DFT results

| Compound | Space group | Case | Theory | Remark | Result |
|---|---|---|---|---|---|
| single K atom on free-standing ML 1H-TaS$_{2}$ with one empty S column | - | - | r2SCAN+rVV10 on rev-vdW-DF2 geometries | this method missed its lab check; noisy, as this method makes the sheet falsely magnetic; a lower state that displaces an atom of the sheet isn't counted | E$_{bind}$ at the most favourable binding site, free-atom reference, positive when bound 3.37 eV; energy change from an adatom on the pristine sheet to the most stable site 0.14 eV |
| clean Cu(111) | - | O atom (bonded to C and Si, and to Cu of the surface) of intact adsorbed SiMe3(OMe), surface coverage 1.14 nm⁻² | r2SCAN on r2SCAN+rVV10 geometries | - | ground-state QTAIM charge of O -1.38 e; O Bader charge (core-hole state, incl. hole charge) -0.82 e; ΔN$_{Bader}$ of the adsorbate (core-hole state minus ground state, overestimates charge transfer) 0.29 |
| amorphous 5:1:3 indium-gallium-zinc oxide | - | O atom (bonded to 1 Ga and 2 Zn at 1.85 to 1.95 Å), melt-quench model no. 2, without defects | HSE06 on r2SCAN geometries | such values missed their lab check; a learned potential made the glass | NQCC C_Q for ¹⁷O 4.64 MHz |
| Pt | Fm-3m | unsupported (100) film with a thickness of 0.78 nm, made, d = 4 ML, current parallel to [011], T = 300 K | GGA-PBEsol | not checked against measurements | G$_{ball}$/W (ΔE$_{F}$ = -0.2 eV) 16.7 G₀/nm; G$_{ball}$/W (ΔE$_{F}$ = -0.1 eV) 16.5 G₀/nm; G$_{ball}$/W (ΔE$_{F}$ = +0.1 eV) 15.1 G₀/nm; G$_{ball}$/W (ΔE$_{F}$ = +0.2 eV) 12.3 G₀/nm |
| HCHO* → HCO* + H* on Ir(111) at a MeCp precoverage of 1.9 nm⁻² | - | simulation cell of 1.61 nm² in the surface plane | optB88-vdW//rev-vdW-DF2 | the same calculation in rev-vdW-DF2 missed its lab check on clean surfaces' barriers; any barrier to entering the layer is left out; the saddle is mainly another motion than the bond's breaking | E$_{a}$,app (from the gas-phase reactant) -0.81 eV |
| amorphous SiO2 with 4.1 OH per nm² | - | reaction O-H* + Ru(dmpd)2 → O-Ru(dmpd)* + Hdmpd (Ru(dmpd)2 = bis(2,4-dimethylpentadienyl)ruthenium) at a full inhibitor layer of (dimethylamino)trimethylsilane (bound by SiMe3(NMe2) + H* → SiC3H9* + C2H7N; 2.8 per nm²), 1.45 nm² cell | ωB97M-V//r2SCAN+rVV10 | not checked against measurements; from a constrained structure, not a true saddle; one patch of a glass that a learned potential made; the slab has a lower form | apparent barrier (transition state vs. separated reactants) 2.39 eV; barrier height measured from the adsorbed state 3.10 eV; transition-state destabilization by the inhibitor (positive if raised), inhibited minus uninhibited surface at their respective best sites 2.26 eV |
| 4H-SiC | P6$_{3}$mc | C$_\text{Si}$–C$_\text{Si}$ pair, 4H polytype, charge +2, C1 symmetry, local vibrational mode: the 2nd highest of 4 found about its light atoms | HSE06 at r2SCAN's lattice | the structure may be metastable in r2SCAN; the structure changed as it relaxed; further local modes may be missing; may lie within the host's longitudinal optical band | wave number within the harmonic approximation 1044 cm⁻¹ |
| ZrSi2-type LuGe$_{2}$ | - | single-crystalline, specularity parameter p = 0, average over crystal orientations | RPBE + a Boltzmann size-effect model | not checked against measurements; its bulk resistivity comes from a calculation that missed its lab check | 295 K resistivity of a square nanowire, 5 nm × 5 nm cross-section 55.5 μΩ-cm; 295 K resistivity of a square nanowire, 10 nm × 10 nm cross-section 40.3 μΩ-cm; 295 K resistivity of a square nanowire, 20 nm × 20 nm cross-section 32.9 μΩ-cm; 295 K resistivity of a square nanowire, 50 nm × 50 nm cross-section 28.8 μΩ-cm |
| dissociative electron attachment to gas-phase ZrHCl$_{2}$ yielding H⁻ and ZrCl$_{2}$ | - | - | CCSD(T)//ωB97X-D3(BJ) | not checked against measurements | minimum energy thermochemically required for the reaction at 0 K 2.39 eV |
| bare Ru(0001) | - | C atom (bonded to N and 2 C, and to Ru of the surface; C-N 1.38 Å, C-C 1.42 to 1.46 Å, C-surface Ru 2.19 Å) of intact adsorbed benzotriazole, coverage 0.99 per nm² | RPBE ΔSCF on r2SCAN+rVV10 geometries | its lab check passed, but had no case like this | Fermi-referenced C 1s XPS binding energy calibrated to a single measured peak 285.34 eV |
| ScSi | Cmcm | interstitial Sc | RPBE + defect scattering theory | not checked against measurements; another form has nearly the same energy | Δρ$_{0}$,avg/c in the dilute limit 41.7 μΩ cm per at.% |
| transition state in the aqueous cleavage of the Sn-O bond of Sn(OH)3-OSn(OH)3 (a cluster model of SnO2) by OH⁻ | - | 1 further explicit water, etchant at 1 mol/L, hydrolysis; at this point: Sn-O breaks | B3LYP-D4/C-PCM | - | interatomic distance r(Sn-O) for the bond to the departing group 3.243 Å; magnitude of the unstable-mode frequency 62 cm⁻¹ |
| NH$_{2}$⁻ formation by electron attachment to gas-phase NH$_{2}$I with loss of a neutral iodine atom | - | - | B2GP-PLYP-D3(BJ)//ωB97X-D3(BJ) | not checked against measurements | minimum energy thermochemically required for the reaction at 0 K 1.08 eV |
| clean Mo(110) | - | reaction [CHO2]* + MoCl5 → Cl* + [CHO2]MoCl4* at a full inhibitor layer of HCOOH (bound by HCOOH → CHO2* + ½ H2; 7.2 per nm²), lateral cell area: 1.54 nm² | rev-vdW-DF2//r2SCAN+rVV10 | not checked against measurements; from a constrained structure, not a true saddle; the adsorbed precursor is ionized, so this holds only at about one per cell; the constraint may raise the top | barrier height measured from the adsorbed state 1.08 eV |
| hydrogen-terminated Ge(110) surface | - | neutral Sb atom on Ge's site, 1.36 nm² slab cell | HSE06-D3(BJ)//r2SCAN+rVV10 | r2SCAN+rVV10 missed its lab check; its electronic state is in doubt | ΔE$_{seg}$(L6→L1, the top layer), negative for favourable segregation -0.10 eV; segregation energy from the 6th to the 2nd atomic layer, negative if favorable 0.10 eV; E(layer 3) − E(layer 6) 0.03 eV; segregation energy from the sixth to the fourth atomic layer, negative if favourable -0.01 eV; segregation energy from the sixth atomic layer to the top atomic layer, with that site's H gone to the gas as ½ H2 (negative if favourable) -1.52 eV |
| gas-phase ion-pair formation e⁻ + HfCl3(dmp) → HfCl3⁻ + dmp⁺ (rearranged) + e⁻ | - | dmp: 3-dimethylaminopropyl | B2GP-PLYP-D3(BJ)//ωB97X-D3(BJ) | not checked against measurements | minimum energy thermochemically required for the reaction at 0 K 7.86 eV |
| gas-phase dissociative electron attachment e⁻ + MoMeF2 → MoF2 + CH3⁻ | - | - | ωB97M-V//ωB97X-D3(BJ) | not checked against measurements | minimum energy thermochemically required for the reaction at 0 K 2.59 eV |
| Al7BN8 | Cm | Hf on B's site, an ordered alloy | DD-RSH-CAM | - | Hf–N nearest-neighbour bond length for charge -3 2.04 Å; Hf off-site displacement, q = -3 0.19 Å |
| a free-standing (010) film of 10 cation layers cut from β (C2/m) Ga2O3 | - | indexed on a 12.2 × 3.0 × 5.8 Å cell, at -2% biaxial strain, bare | r2SCAN+rVV10 | not checked against measurements | mean cation–O bond length for 2-coordinate O at the surface 1.78 Å; mean Bader charge q$_{B}$ of μ_2-O at the surface -1.22 e; mean cation–O bond length for 3-coordinate O at the surface 1.92 Å; mean Bader charge q$_{B}$ of μ_3-O at the surface -1.26 e |
| ligand substitution in aqueous medium ([Hf(C$_{2}$H$_{5}$NO$_{2}$)(OH)$_{4}$(H$_{2}$O)] + C$_{2}$H$_{5}$NO$_{2}$ ⇄ [Hf(C$_{2}$H$_{4}$NO$_{2}$)$_{2}$(OH)$_{2}$(H$_{2}$O)] + 2 H$_{2}$O) | - | ligand, in any protonation state: glycinate | PBE0-D3(BJ)/SMD//B3LYP-D4 with no outer waters | not checked against measurements, and ωB97M-V/SMD's mean absolute error on binding constants is 8.1 log units | log10 equilibrium constant (25 °C) 6.0 |
| pristine (100) surface of TiN | - | reaction MoCl5 → MoCl5* (between the inhibitors) at a full inhibitor layer of 1-hexyne (bound by BuCCH → C6H9* + ½ H2; 5.6 per nm²), at a gas pressure of 10 Pa, in a 1.78 nm² simulation cell | transition-state theory on optB88-vdW//r2SCAN+rVV10 | not checked against measurements; from a constrained structure, not a true saddle; the adsorbed precursor is ionized, so this holds only at about one per cell; the inhibitors move aside, over an unknown barrier; the top may be a constrained point on the way into the layer; with estimated vibrations | log10 of the first-order rate constant for reaction of the adsorbed species, in s⁻¹, at 400 °C 3.5 |
| clean W(110) | - | reaction [C5H7O2]* + Mo(NtBu)2(NMe2)2 → NMe2* + [C5H7O2]Mo(NtBu)2(NMe2)* (Mo(NtBu)2(NMe2)2 = bis(tert-butylimido)bis(dimethylamido)molybdenum) at a full inhibitor layer of acetylacetone (enol) (bound by Hacac → C5H7O2* + ½ H2; 2.7 per nm²), at a gas pressure of 10 Pa, in a 1.48 nm² simulation cell | transition-state theory on rev-vdW-DF2//r2SCAN+rVV10 | not checked against measurements; a higher saddle may lie on the way; with estimated vibrations | Arrhenius parameter E$_{a}$ for the rate constant from the adsorbed state at 250 °C 3.85 eV; log10 of the first-order rate constant for reaction of the adsorbed species, in s⁻¹, at 250 °C -27.8; log10 of the back-reaction rate constant in s⁻¹ at 250 °C 0.7; log10 of the forward turnover frequency in s⁻¹ at 250 °C, neglecting the reverse reaction -37.5 |
| gas-phase reaction BH2(NHMe) → BH + MeNH2 | - | - | transition-state theory on r2SCAN-D4//PBE0-D3(BJ) | not checked against measurements; the saddle lies below the separated products; the program warned about an electronic state | log10 of the high-pressure-limit unimolecular rate constant k∞ in s⁻¹ at 200 °C -40.7; log10 of the high-pressure-limit unimolecular rate constant k∞ in s⁻¹ at 300 °C -30.5; log10 of the high-pressure-limit unimolecular rate constant k∞ in s⁻¹ at 400 °C -23.4 |
| AlMe2(OiPr) adsorbed on bare Ge(100), with buckled dimers (p(2×2)) | - | non-dissociative adsorption, θ = 0.78 nm⁻² | rev-vdW-DF2//r2SCAN+rVV10 | the same calculation in r2SCAN+rVV10 missed its lab check; counts from the monomer, though the vapour can be largely dimers | adsorbate binding energy E$_{b}$ (more negative = stronger binding) -1.65 eV |
| Si dangling bond (backed by three Si) with added SH near the interface of HfO2 on Si(001) | - | 0.6 Å into the silicon from its upper (001) interface with HfO$_{2}$ (interface 1) | r²SCAN | one site in one model; the site was built around H, so may be tight; a lower structure may be missing; not checked against measurements | binding energy of SH at the defect relative to a free SH radical (positive if bound), same charge 0 before and after 2.26 eV; binding energy (positive if bound) relative to a free SH radical (Fermi level at the VBM of Si) 2.26 eV; binding energy (positive if bound) relative to a free SH radical (Fermi level at mid-gap of Si) 2.26 eV; binding energy (positive if bound) relative to a free SH radical (Fermi level at the CBM of Si) 2.13 eV |
| gas-phase dissociation SiCl3(NHtBu)⁺ → SiCl3 + NHtBu⁺ (rearranged) | - | - | ωB97M-V//ωB97X-D3(BJ) | not checked against measurements | E$_{diss}$ at 0 K 0.58 eV |
| gaseous GaFBr2 | - | name: dibromofluorogallium | ωB97M-V//ωB97X-D3(BJ) | - | Br 4p contribution to the hole orbital after ionisation without geometry relaxation 99 %; root-mean-square radius of the orbital emptied on vertical ionisation 2.3 Å |
| GeH4 adsorbed on hydroxylated monoclinic HfO2(-111), with 2.3 terminal OH, 2.3 bridging OH and 2.3 H2O per nm² | - | coverage 0.76 per nm², intact | rev-vdW-DF2//r2SCAN+rVV10 | not checked against measurements | adsorbate binding energy E$_{b}$ (more negative = stronger binding) -0.29 eV |
| third transition state in the aqueous cleavage of the Si-N bond of SiF2-NH in the ring SiF2NH(SiH2NH)2 (a cluster model of silicon nitride) by water | - | 3 further explicit waters, in pure water, associative path; at this point: 2 H transfers | ωB97M-V/SMD//B3LYP-D4 | - | Si(central)–N(leaving) Wiberg index 0.65; q$_{IAO}$(central Si) 1.86 e; IAO charge on the leaving N -1.15 e |
| model 3 of the SiO$_{2}$/Si(001) interface | - | regular Si-Si bond with added F (charge -1; 0.4 Å into the Si from the interface; nearest its centre are Si at 0.7 Å, O at 1.1 Å and O at 1.9 Å) in a stack | PBEsol on HSE06 geometries | atoms' shifts narrowly missed their lab check; one small model of the interface; the passivant doesn't stay bonded at the defect; the named bond stays whole, and another breaks | change in initial-state O 1s binding energy caused by the defect at one atom 6.2 Å from its centre -0.18 eV; change in initial-state Si 2p binding energy caused by the defect at one atom 6.5 Å from its centre -0.46 eV |
| ion-pair production in the gas phase (e + HNC → C⁺ + NH⁻ + e) | - | parent molecule: hydrogen isocyanide | B2GP-PLYP-D3(BJ)//ωB97X-D3(BJ) | not checked against measurements | minimum energy thermochemically required for the reaction at 0 K 20.04 eV |
| gas-phase reaction AlH3(NMe3) + NH3 → AlH2(NH2)(NMe3) + H2 | - | - | ωB97M(2)//PBE0-D3(BJ) | not checked against measurements | enthalpy change of the reaction at 298 K -65.2 kJ/mol |